Simulation summary

O vacancy holding one H in amorphous In-Ge oxide (In:Ge = 5:1), q = 0, H–Ge = 1.58 Å, H–In = 2.18 Å, nearest O at 2.64 Å from H
functional: r2SCAN
remark: a learned potential made the glass
Q_B(H): -0.38 e

substitution of Si by B at the coincidence interface formed by the Si-terminated (111) surface of NiSi2 and the Ta-terminated (0001) surface of WC-type TaN, one impurity atom per 0.88 nm², near-coincidence match of 7:12 surface cells, in-plane rotation 10.9°, misfit accommodated by straining TaN -1% and -1%
functional: r2SCAN
remark: not checked against measurements; an idealized interface, with no sites tried inside the TaN
energy of the solute at its most stable segregation site minus that on a substitutional site in bulk NiSi2: -0.97 eV

bare Ni(111), ordered monolayer of the phosphonic acid C11H25O3P (R-PO(OH)2 → RPO3H* + ½ H2, R = undecyl), 3.21 molecules per nm², 1 per cell
functional: r2SCAN+rVV10 on rev-vdW-DF2 geometries
remark: this kind of calculation missed its lab check; such changes were mostly too negative
coating-induced work function change: -1.15 eV

a-InZnO (In:Zn = 2:1), O atom (bonded to 1 In and 3 Zn; 3.79 Å from the defect) at two interstitial H from a split H2 (charge 0; as one H on metal and a hydroxyl; the metals nearest to either H are Zn at 1.8 Å, In at 2.0 Å, Zn at 2.5 Å, In at 2.6 Å and In at 2.6 Å)
functional: LAK on r2SCAN geometries
remark: such values missed their lab check; a learned potential made the glass
C_Q(¹⁷O): -2.28 MHz

wurtzite zinc monoxide (P63mc, no. 186), zinc-site manganese, charge state +1, 4 unpaired electrons, free-carrier scattering neglected, defect concentration 1 × 10²⁰ cm⁻³, directionally averaged
functional: r2SCAN + T-matrix and Boltzmann transport
remark: this method missed its lab check on dopants that give free carriers; the defect's scattering is probably a little low; leaves out scattering by the defect's spin or reorientation
lattice thermal conductivity (LTC) at T = 200 K: 54.8 W/(m K)
lattice thermal conductivity (LTC) at T = 400 K: 26.9 W/(m K)
lattice thermal conductivity (LTC) at T = 600 K: 17.2 W/(m K)

diffusion of Co along the fcc Ir Σ5 (210)[001] symmetric tilt GB
functional: r2SCAN
remark: this method missed its lab check
activation energy for migration of the Co–vacancy pair on Ir sites along [001]: 1.59 eV
activation energy for migration of the Co–vacancy pair on Ir sites along [1-20]: 1.85 eV
migration energy of the Co interstitial or interstitialcy along [001]: 1.78 eV
migration energy of the Co interstitial or interstitialcy along [1-20]: 2.29 eV

fluorinated α-Al2O3(0001), with 10.2 F per nm², ligand transfer F* + BCl3 → Cl* + BFCl2, which hands Cl to a top Al atom (originally bonded to 2 O and 2 F; already with 2 Cl in place of as many F), 1.37 nm² cell
functional: rev-vdW-DF2//r2SCAN+rVV10
remark: not checked against measurements; the starting surface has a lower form
pre-reaction adsorption energy, negative for a bound state: -0.35 eV

gaseous VHEt3⁺, rearranged, cation of: triethylhydridovanadium
functional: ωB97M-V//ωB97X-D3(BJ)
ground state multiplicity M: 3

amorphous In-Ga-Zn oxide (In:Ga:Zn = 2:3:1), Ga atom (with a share of the trapped electrons; neighbours O at 1.90, 1.96 and 2.01 Å; nearest metal Ga at 2.62 Å; 1.43 Å from the defect) at an O vacancy with one H 2.9 Å away (charge -1; as H on metal; the missing O was bonded to 1 In and 2 Ga; the metals nearest to the vacant site are Ga at 1.4 Å, Ga at 1.6 Å, In at 2.2 Å, Ga at 2.8 Å and Ga at 3.5 Å)
functional: LAK ΔSCF on r2SCAN geometries
remark: not checked against measurements; a learned potential made the glass; metals trap two of the electrons, and in HSE06 such forms are almost never as stable as charge +1; without the cell's charged background, about 0.2 eV higher per unit of positive charge
ΔBE(Ga 2p) relative to the Ga mean in the defect-free film: -0.14 eV

rutile titanium(IV) oxide, titanium-site vanadium, charge -1, spin 1, about D2h symmetry, nucleus: Ti with 6 O at 1.93 to 2.00 Å, 3.57 Å from the atom with the most spin, mean of 4 alike
functional: HSE06
remark: not checked against measurements
quadrupole coupling constant eQV_zz/h for titanium-47: -20.5 MHz
quadrupolar asymmetry parameter η_Q: 0.50

reaction Zr(MeCp)2* → Zr(cyclo[C(CH2)CHCHCHCH])(MeCp)* + H* on Al-terminated D023-ZrAl3(110)
functional: harmonic transition-state theory on rev-vdW-DF2
remark: this method missed its lab check on barriers
log10 of the forward rate constant in s⁻¹ at 200 °C: 0.7
log10 of the forward rate constant in s⁻¹ at 300 °C: 2.8
log10 of the forward rate constant in s⁻¹ at 400 °C: 4.3
lg(k_rev/s⁻¹) at 300 °C, site-normalised, unit coverages: 6.5

boron nitride (BN) (F-43m, no. 216), antisite nitrogen on the boron sublattice, charge +1, spin 1/2, about C3v symmetry, nucleus: B with 4 N at 1.55 to 1.57 Å, 2.8 Å from the atom with the most spin, mean of 3 alike
functional: DD-PBE0 on HSE06 geometries
isotropic ¹¹B hyperfine coupling constant: 0.15 MHz
dipolar hyperfine coupling T of ¹¹B (A∥ = a_iso + 2T): 0.81 MHz
nuclear quadrupole coupling constant of ¹¹B: -0.09 MHz
local spin population from Voronoi analysis: 0.000 electrons

cobalt metal (Co) (Fm-3m, no. 225), foreign Al atom on the (111) crystal face, Al adsorbed at a terrace fcc site, one atom every 7.3 Å along the step direction, unreconstructed stepped (332) surface with 11.3 Å wide terraces separated by close-packed, {111}-microfaceted B steps
functional: PBEsol
remark: converged only to about 0.04 eV
ΔΦ relative to the clean surface: -0.46 eV

interstitial H in amorphous In-Sn-Zn oxide (In:Sn:Zn = 3:1:2), 145-atom sample no. 6
functional: DD-PBE0
remark: a learned potential made the glass; the activation energy is too high, to judge by measurements on In-Ga-Zn oxides
long-range E_m from the lowest-energy site in the +1 charge state: 1.25 eV

Ru2Al3 (I4/mmm, no. 139), niobium diffusion via vacancies, substitutional on the Al site, paired with V_Al
functional: RPBE on r2SCAN geometries
remark: the same calculation in r2SCAN missed its lab check; a lower, disordered structure isn't counted; an upper bound
activation energy for diffusion with a frozen-in vacancy concentration: 1.02 eV

Cu(iPr-amd) adsorbed on Al-terminated θ-CuAl2(001) precovered with 0.5 iPr-amd per nm², 1.83 nm² cell, iPr-amd: N,N'-diisopropylacetamidinate
functional: rev-vdW-DF2
shortest adsorbate-surface Cu-Cu bond length: 2.32 angstrom
shortest adsorbate-to-substrate Cu–Al bond distance: 2.52 angstrom
shortest adsorbate-to-substrate N–Al bond distance: 1.98 angstrom
maximum C-C bond length within the adsorbate: 1.53 angstrom
r(Cu–N) within the adsorbate: 1.91 angstrom
longest intra-adsorbate C-N bond length: 1.48 angstrom

gas-phase dissociation Co(NH2)(chd) → Co(chd) + NH2, chd: 1,3-cyclohexadiene
functional: CCSD(T)//ωB97X-D3(BJ)
remark: not checked against measurements; a ground state's spin is unsure; spin-contaminated
BDE at 0 K: 3.61 eV

monoclinic HfO2 (P21/c), C on O's site next to Si on Hf's site, on the O site with 3 Hf neighbours at a mean 2.08 Å, net spin 1 μB at charge +3 and 0 μB at charge +2
functional: HSE06
remark: it has rearranged away from the named sites
(3+/2+) thermodynamic transition level above the valence band edge: 2.67 eV
(3+/2+) thermodynamic transition level below the conduction band edge: 3.05 eV

nickel monoaluminide (NiAl) (Pm-3m, no. 221), Mn–C complex, with Mn substituting for Al and C sitting off-center in the Ni vacancy,, CsCl prototype, 108-site cell, d_pair = 1.90 Å, d_sites = 2.48 Å, 3 host atoms neighboring both defects, C adjacent to 1 Ni + 3 Al
functional: PBEsol on rescaled r2SCAN geometries
remark: not checked against measurements; the lone C has another site of nearly the same energy; may include binding to the vacancy beside C
E_bind (> 0 attractive, < 0 repulsive): 0.831 eV

vitreous GeO2, reaction Ge-O + HCl → Ge-Cl + H-O of one molecule with one Ge-O bond, one representative site, d(Ge–O) = 1.74 Å, ∠Ge–O–Ge = 126°, attacked Ge bound to 4 O, leaving O to 2 Ge
functional: r2SCAN+rVV10
remark: a learned potential made the glass; the attacked bond doesn't fully break
theoretical Γ-point electronic gap of the cell in the reaction's final state: 3.10 eV

gas-phase dissociation TeMe(NEt2) → TeMe + NEt2
functional: PBE0-D3(BJ)//ωB97X-D3(BJ)
remark: not checked against measurements
BDE at 0 K: 1.59 eV

4H-carborundum, complex formed by antisite carbon on the silicon sublattice and silicon-site boron, 4H polytype, charge 0, C1 symmetry, local vibrational mode: the 2nd highest of 5 found about its light atoms, mostly of atoms other than the defect's C and B, in a phonon gap
functional: r2SCAN
remark: further local modes may be missing
E_kin(atom)/E_kin(mode) for C at 1.69 Å from the defect C (smaller ratio of 2 such atoms): 0.03

aqueous cleavage of the Si-O bond of Si(OH)3-OH by water (helped by NH4⁺), 3 extra explicit H2O, [etchant] = 1 M, associative pathway
functional: r2SCAN-D4/SMD//B3LYP-D4
remark: this method missed its lab check; in ωB97M-V/SMD it lies below a neighboring minimum, so is no barrier from that side
free energy of TS1 (Si–O formation with H transfer) relative to the isolated reactants at 25 °C: 73.4 kJ mol⁻¹
ΔG(TS2, Si–O cleavage + H transfer) vs. separated reactants at 25 °C: 70.2 kJ mol⁻¹

niobium(III) nitride (NbN) (P-6m2, no. 187), nitrogen-site platinum
functional: r2SCAN
q_Bader(Pt): -1.10 e
local magnetic moment on Pt: 0 Bohr magnetons
relaxation volume: 17.6 Å3
shortest Pt-Nb interatomic distance: 2.42 angstrom
shortest Pt-N interatomic distance: 2.95 angstrom

(Mg, Ta) co-doped layered hexagonal AlN with 25% Mg and 12.5% Ta on the cation sites, layers held flat, -3% biaxial strain relative to the wurtzite phase's (0001) plane, one Al30Mg12Ta6N48 SQS cell
functional: LDA
remark: the same calculation in HSE06 missed its lab check
theoretical E_gap (counting any defect levels): 0.66 eV

baddeleyite (zirconium oxide), complex formed by zirconium-site silicon and oxygen-site nitrogen, charge 0, spin 1/2, on the O site with 4 Zr at a mean 2.21 Å, about C1 symmetry, nucleus: O with 3 Zr at 2.05 to 2.15 Å, 3.24 Å from the atom with the most spin
functional: r2SCAN on HSE06 geometries
remark: this charge is never the stable one; in a test radical the isotropic part was over 25% off the all-electron value
isotropic ¹⁷O HFCC: -2.64 MHz
anisotropic ¹⁷O hyperfine coupling constant b (A∥ = a + 2b): -2.05 MHz

gas-phase dissociative electron attachment e⁻ + Se(NH2)(NEt2) → Se(NEt2)⁻ + NH2
functional: r2SCAN-D4//ωB97X-D3(BJ)
remark: not checked against measurements
thermodynamic threshold (T = 0 K): 0.58 eV

hydroxylated bixbyite In2O3(111), with 3.4 bridging OH per nm², reaction OH* + N2H4 → NHNH2* + H2O (surface group's replacement), 1.78 nm² cell
functional: ωB97M-V//r2SCAN+rVV10
remark: not checked against measurements; the barrier may be largely the molecule's release from another site
activation barrier from the adsorbed state: 0.87 eV
energy of the transition state above the separated reactants: -0.50 eV
reverse activation energy from the adsorbed products: 0.46 eV
E_a,overall incl. desorption (largest energy increase from any state to a later one): 1.07 eV

a single Cu adatom on monolayer 1T-PtS2
functional: rev-vdW-DF2
remark: the same calculation in r2SCAN+rVV10 missed its lab check on metal adatoms
adsorption energy referenced to the isolated gas-phase atom (negative if bound): -1.906 eV

the gas-phase abstraction Al(N(CH3)2)3 + NH2 → Al(CH3NCH2)(N(CH3)2)2 + NH3
functional: ωB97M-V//ωB97X-D3(BJ)
remark: this method missed its lab check on activation energies; the saddle lies below the separated products
enthalpic barrier at 298 K from infinitely separated reactants along the doublet reaction path: -103.5 kJ mol⁻¹

first transition state in the aqueous oxidation of the Ge-Ge bond of GeH(OH)2-GeH3 (a cluster model of germanium) by H2O2 with NH3, 3 further explicit waters, etchant at 1 mol/L, its parts already together, multistep oxidation; at this point: Ge-O forms and H transfer
functional: B3LYP-D4/C-PCM
Ge–Ge distance to the leaving group: 2.436 angstrom
imaginary frequency (absolute value): 715 cm⁻¹
Ge···O distance for the bond being formed: 2.492 angstrom
angle between the incoming and leaving groups at the reaction center: 80 degrees

CF2 adsorbed on a bare GaP(110) slab, molecular adsorbate, areal density 0.80 nm⁻²
functional: r2SCAN+rVV10
remark: a bond of the surface opens
shortest C(adsorbate)-Ga(surface) bond length: 1.98 angstrom
shortest C(adsorbate)-P(surface) bond length: 1.90 angstrom
largest change in C-F bond length on adsorption: 0.094 angstrom